First-principles data

Q: What does MACE-MPA-0 (machine-learned potential) give for Mn3Ni5 (space group I4/mmm, No. 139)?
A: The lowest zone-center optical phonon frequency (negative if imaginary) is 81.49 cm-1.

Q: What does r2SCAN+D3(BJ) give for C8H6O4 (space group P-1, No. 2) (1 GPa)?
A: The lowest zone-center optical phonon frequency (negative if imaginary) is 76.61 cm-1.

Task: estimate the PET-OMat-S (machine-learned potential) result for AlPd2Ni3 (space group C2/m, No. 12).
Answer: lowest zone-center optical phonon frequency (negative if imaginary) 103.2 cm-1

Q: What does PET-OMat-S (machine-learned potential) give for Mn3Cr5 (space group Im-3m)?
A: The lowest zone-center optical phonon frequency (negative if imaginary) is -60.00 cm-1.